Simulation summary

1. amorphous Si46N32C26H28 (SiCN:H, [H] = 21 at.%), reaction Si-C + NH3 → Si-NH2 + H-C of one molecule with one Si-C bond, at one 1.92 Å bond picked for a low transition state, with the attacked Si bonded to 1 H, 1 N and 2 C, and the leaving C to 1 H and 3 Si at angles of 97°, 112° and 133° to the bond, at the transition state: r2SCAN+rVV10 (remark: the glass is a bond-switching model) atoms-in-molecules (AIM) charge on the Si undergoing attack 2.90 e, Bader charge on the leaving C atom -1.97 e, q_Bader(N of the molecule) -1.49 e, net atomic charge of the transferred H from Bader analysis 0.49 e
2. amorphous Si3N4 network, reaction Si-N + HF → Si-F + H-N of one molecule with one Si-N bond, at one 1.66 Å bond picked for a low product, with the attacked Si bonded to 4 N, and the leaving N to 2 Si at an angle of 113° to the bond, before the molecule comes: r2SCAN+rVV10 (remark: a learned potential made the glass) atoms-in-molecules (AIM) charge on the Si undergoing attack 3.06 e, Bader charge on the leaving N atom -2.21 e
3. Si30C10O55H30 model of organosilicate glass (SiCOH) with a methyl-to-silicon ratio of 1:3, reaction Si-O + HCl → Si-Cl + H-O of one molecule with one Si-O bond, at one 1.63 Å bond picked for a low product, with the attacked Si bonded to 3 O and 1 C, and the leaving O to 2 Si at an angle of 151° to the bond, before the molecule comes: r2SCAN+rVV10 (remark: the glass is a bond-switching model) atoms-in-molecules (AIM) charge on the Si undergoing attack 3.15 e, Bader charge on the leaving O atom -1.65 e
4. amorphous hydrogenated silicon carbide (a-SiC:H) containing 42 at.% hydrogen (Si40C44H60 model), reaction Si-CH3 + HF → Si-F + CH4 of one molecule with one Si-CH3 bond, at one 1.88 Å bond picked for a low transition state, with the attacked Si bonded to 2 C and 2 Si, and the leaving C to 3 H and 1 Si at angles of 108°, 109° and 114° to the bond, at the transition state: r2SCAN+rVV10 (remark: the glass is a bond-switching model) atoms-in-molecules (AIM) charge on the Si undergoing attack 1.07 e, Bader charge on the leaving C atom -0.59 e, q_Bader(F of the molecule) -0.78 e, net atomic charge of the transferred H from Bader analysis 0.41 e
5. amorphous Si36N22C28H54 (SiCN:H, [H] = 39 at.%), reaction Si-N + H2O → Si-OH + H-N of one molecule with one Si-N bond, at one 1.77 Å bond picked for a low transition state, with the attacked Si bonded to 2 N and 2 C, and the leaving N to 1 H and 2 Si at angles of 116° and 118° to the bond, in the product: r2SCAN+rVV10 (remark: the glass is a bond-switching model) atoms-in-molecules (AIM) charge on the Si undergoing attack 2.96 e, Bader charge on the leaving N atom -1.65 e, q_Bader(O of the molecule) -1.47 e, net atomic charge of the transferred H from Bader analysis 0.45 e
6. amorphous SiN:H containing 20 at.% hydrogen (modeled as Si44N62H26), reaction Si-H + CH3OH → Si-OCH3 + H2 of one molecule with one Si-H bond, at one 1.48 Å bond picked for a low transition state, with the attacked Si bonded to 1 H and 3 N, and the leaving H to 1 Si, at the transition state: r2SCAN+rVV10 (remark: the glass is a bond-switching model) atoms-in-molecules (AIM) charge on the Si undergoing attack 3.03 e, Bader charge on the leaving H atom -0.58 e, q_Bader(O of the molecule) -1.30 e, net atomic charge of the transferred H from Bader analysis 0.54 e
7. organosilicate glass (SiCOH) with one methyl group to each Si (modelled as Si22C22O33H66), reaction Si-O + HBr → Si-Br + H-O of one molecule with one Si-O bond, at one 1.63 Å bond picked as typical, with the attacked Si bonded to 3 O and 1 C, and the leaving O to 2 Si at an angle of 133° to the bond, in the product: r2SCAN+rVV10 (remark: the glass is a bond-switching model) atoms-in-molecules (AIM) charge on the Si undergoing attack 3.02 e, Bader charge on the leaving O atom -1.47 e, q_Bader(Br of the molecule) -0.70 e, net atomic charge of the transferred H from Bader analysis 0.65 e
8. H-free amorphous silicon oxycarbide with 9 at.% C (Si42C10O64 model), reaction Si-O + H2O → Si-OH + H-O of one molecule with one Si-O bond, at one 1.63 Å bond picked as typical, with the attacked Si bonded to 3 O and 1 C, and the leaving O to 2 Si at an angle of 139° to the bond, before the molecule comes: r2SCAN+rVV10 (remark: the glass is a bond-switching model) atoms-in-molecules (AIM) charge on the Si undergoing attack 3.07 e, Bader charge on the leaving O atom -1.63 e
9. densified non-crystalline SiO2, reaction Si-O + HF → Si-F + H-O of one molecule with one Si-O bond, one 1.63 Å bond taken as typical, in a 148° Si–O–Si linkage with 4 O on the attacked Si and 2 Si on the leaving-group O, once the product has formed: r2SCAN+rVV10 (remark: the glass is a bond-switching model) atoms-in-molecules (AIM) charge on the Si undergoing attack 3.26 e, Bader charge on the leaving O atom -1.47 e, q_Bader(F of the molecule) -0.86 e, net atomic charge of the transferred H from Bader analysis 0.66 e
10. carbon-doped oxide (SiCOH) with two CH3 for every three Si (amorphous Si27C18O45H54 model), reaction Si-O + H2O → Si-OH + H-O of one molecule with one Si-O bond, at the TS for a typical Si–O bond with length 1.62 Å and Si–O–Si angle 150°, attacked Si having 3 O and 1 C neighbors, leaving O having 2 Si: r2SCAN+rVV10 (remark: the glass is a bond-switching model) atoms-in-molecules (AIM) charge on the Si undergoing attack 3.14 e, Bader charge on the leaving O atom -1.53 e, q_Bader(O of the molecule) -1.40 e, net atomic charge of the transferred H from Bader analysis 0.66 e
11. bridged organosilica glass (SiCOH) with 25% CH2 and 75% O bridges (simulated as Si32C16O48H32), reaction Si-C + HF → Si-F + H-C of one molecule with one Si-C bond, after reaction at a single typical site (originally: bond length 1.85 Å, attacked Si with 2 O and 2 C neighbors, departing C with 2 H and 2 Si at 105°, 109° and 118° to the bond): r2SCAN+rVV10 (remark: the glass is a bond-switching model) atoms-in-molecules (AIM) charge on the Si undergoing attack 3.16 e, Bader charge on the leaving C atom -0.73 e, q_Bader(F of the molecule) -0.86 e, net atomic charge of the transferred H from Bader analysis 0.00 e
12. SiOCN glass (H atomic fraction 11%, model stoichiometry Si40O40N18C10H14), reaction Si-O + HF → Si-F + H-O of one molecule with one Si-O bond, pre-reaction complex at one 1.63 Å bond chosen for a low-energy transition state, attacked Si bonded to 4 O, leaving O bonded to 2 Si, Si–O–Si angle 144°: r2SCAN+rVV10 (remark: the glass is a bond-switching model) atoms-in-molecules (AIM) charge on the Si undergoing attack 3.26 e, Bader charge on the leaving O atom -1.63 e, q_Bader(F of the molecule) -0.80 e, net atomic charge of the transferred H from Bader analysis 0.76 e